Computed values

Compound  Space group  Case  Method  A$_{iso}$(¹³C) [MHz]  ¹³C anisotropic hyperfine parameter b (A∥ = a + 2b) [MHz]  net unpaired spin inside the atomic Voronoi polyhedron [electrons]
4H-SiC  P63mc  Mg on Si's site next to Mg on Si's site, 4H polytype, charge +1, spin 5/2, on the hexagonal site of Si and the quasi-cubic site of Si, about Cs symmetry, nucleus: C with 4 Si at 1.88 to 1.89 Å, 5.58 Å from the atom with the most spin, mean of 2 alike  DD-PBE0 on HSE06 geometries  2.65  2.01  0.106
C (carbon)  Fd$\bar{3}$m  vacancy–Si complex (VC–SiC), charge -1, spin 1/2, about C2h symmetry, nucleus: C with 4 C at 1.54 to 1.56 Å, 2.49 Å from the atom with the most spin, mean of 4 alike  DD-PBE0 on HSE06 geometries  5.95  1.56  0.011